Calculated properties

Compound	System	Theory	Remark	Log10 of the uptake rate on oxidised W over that on SiO2 (150 °C)	Log10 of the uptake rate on oxidised W over that on SiO2 (250 °C)	Log10 of the uptake rate on oxidised W over that on SiO2 (350 °C)
amorphous WO3 (a proxy for native W oxide) versus amorphous SiO2 at OH surface densities of 4.1 and 4.1 nm⁻² respectively	initial uptake of bis(tert-butylimido)bis(dimethylamido)molybdenum with no inhibitor, precursor pressure of 10 Pa	transition-state theory on r2SCAN+rVV10 (no better than guessing on published processes)	this method missed its lab check on sticking probabilities; first steps on ideal surfaces, not a film's selectivity; one patch of a glass that a learned potential made; the slab has a lower form; this approach missed its lab check on selectivity; uptake on SiO2 may be too high; uptake on oxidised W may be too high	0.0	0.0	0.0